[rev-vdW-DF2] transition state for diffusion of O into the TiN(100) surface, 5.6×10¹⁴ O atoms/cm² adlayer (4 per cell), weakest-bound atom, others on the surface, between most stable sites at ≤ 2.15 Å and 2.15–4.3 Å depth (remark: the saddle leads to a state with a displaced host atom): largest displacement of a host atom (in the cell, from all its O atoms together) = 2.79 Å, strain energy of the host lattice (in the cell, from all its O atoms together) = 15.27 eV
[rev-vdW-DF2] subsurface interstitial B under the W(100) surface, 1.2 B atoms/nm², most stable site up to 2.15 Å deep (remark: a host atom moved far off its site): largest displacement of a host atom = 1.49 Å, strain energy of the host lattice = 2.06 eV
[rev-vdW-DF2] O penetration TS at RuAl(100) (Al-terminated), 5.6×10¹⁴ O atoms/cm² adlayer (4 per cell), weakest-bound atom, others on the surface, between most stable sites at ≤ 2.15 Å and 2.15–4.3 Å depth (remark: the saddle leads to a state with another adatom moved): largest displacement of a host atom (in the cell, from all its O atoms together) = 1.25 Å, strain energy of the host lattice (in the cell, from all its O atoms together) = 4.54 eV
[rev-vdW-DF2] B/Ir(211) (stepped surface), boron coverage of 1.4 nm⁻², most stable position: largest displacement of a host atom = 0.06 Å, strain energy of the host lattice = 0.13 eV
[rev-vdW-DF2] atomic hydrogen on Mo(100), 15.1 H/nm² adlayer (12 per cell), weakest-bound atom in its most stable position, in the presence of the other adatoms: largest displacement of a host atom (in the cell, from all its H atoms together) = 0.29 Å, strain energy of the host lattice (in the cell, from all its H atoms together) = 0.90 eV
[rev-vdW-DF2] F(ads) on the (Al,Ir)-terminated (110) face of IrAl, 5.9 F/nm² adlayer (3 per cell), weakest-bound atom in its most stable position, in the presence of the other adatoms: largest displacement of a host atom (in the cell, from all its F atoms together) = 0.62 Å, strain energy of the host lattice (in the cell, from all its F atoms together) = 1.10 eV
[rev-vdW-DF2] subsurface P interstitial in Pd(100), 1.6 × 10¹⁴ P atoms/cm², most stable position down to a depth of 2.15 Å (remark: a host atom moved far off its site; metastable, as a structure with a displaced host atom lies lower): largest displacement of a host atom = 1.28 Å, strain energy of the host lattice = 1.62 eV
[rev-vdW-DF2] TS geometry for migration of atomic silicon into Cu(100), Si at 1.7 atoms/nm², between the most stable on-surface site and the most stable site in the 2.15–4.3 Å subsurface region (remark: a whole plane shifted sideways, so it may depend on the slab's size; the saddle leads to a state with a displaced host atom): largest displacement of a host atom = 1.08 Å, strain energy of the host lattice = 2.85 eV
[rev-vdW-DF2] atomic Cl on the Si-terminated IrSi(011) surface, axes b < a < c, 1.3 Cl atoms/nm², most stable site: largest displacement of a host atom = 0.19 Å, strain energy of the host lattice = 0.14 eV
[rev-vdW-DF2] subsurface interstitial S under the Si-terminated TaSi2(10-12) surface, 1.0 S atoms/nm², most stable site up to 2.15 Å deep (remark: a host atom moved far off its site; metastable, as a structure with a displaced host atom lies over 1 eV lower): largest displacement of a host atom = 1.25 Å, strain energy of the host lattice = 4.44 eV
[rev-vdW-DF2] transition state for diffusion of O into the N-terminated ε-TaN(10-11) surface, 9.5×10¹⁴ O atoms/cm² adlayer (8 per cell), weakest-bound atom, others on the surface, between most stable sites at ≤ 2.15 Å and 2.15–4.3 Å depth (remark: the layer reconstructs the surface, and other reconstructions may be lower; a whole plane shifted sideways, so it may depend on the slab's size; the saddle leads to a state with a displaced host atom): largest displacement of a host atom (in the cell, from all its O atoms together) = 2.00 Å, strain energy of the host lattice (in the cell, from all its O atoms together) = 14.59 eV
[rev-vdW-DF2] atomic O on the Al-terminated NiAl(100) surface, 1.5 O atoms/nm², most stable site: largest displacement of a host atom = 0.19 Å, strain energy of the host lattice = 0.14 eV
[rev-vdW-DF2] the transition state for diffusion of F into the Si-terminated hexagonal MoSi2(10-11) surface, 1.4 F atoms/nm², between its most stable site up to 2.15 Å deep and that 2.15 to 4.3 Å deep (remark: the saddle leads to a state with a displaced host atom): largest displacement of a host atom = 1.23 Å, strain energy of the host lattice = 2.82 eV
[rev-vdW-DF2] N penetration TS at NbSi2(10-12) (Si-terminated), 9.8×10¹⁴ N atoms/cm² adlayer (10 per cell), weakest-bound atom, others on the surface, between most stable sites at ≤ 2.15 Å and 2.15–4.3 Å depth (remark: the layer reconstructs the surface, and other reconstructions may be lower): largest displacement of a host atom (in the cell, from all its N atoms together) = 1.10 Å, strain energy of the host lattice (in the cell, from all its N atoms together) = 6.71 eV
[rev-vdW-DF2] Si adatom on the ferromagnetic Ni(100) surface, silicon coverage of 1.8 nm⁻², most stable position: largest displacement of a host atom = 0.08 Å, strain energy of the host lattice = 0.07 eV
[rev-vdW-DF2] atomic fluorine on Ti(0001), fluorine coverage of 1.9 nm⁻², most stable position (remark: magnetic, but relaxed without spin): largest displacement of a host atom = 0.09 Å, strain energy of the host lattice = 0.05 eV